Crystal & Space group & Theory & Remark & E$_{mix}$ (ref. Pb$_{4}$S$_{3}$Se and Pb$_{4}$Te$_{3}$Se, both Pmmm) [meV atom⁻¹] \\
\hline
ordered PbTe$_{0.5}$S$_{0.25}$Se$_{0.25}$ & #47 & SevenNet-0 (machine-learned potential) & doubtful: the cell and its end members may not have kept one structure & 39.77 \\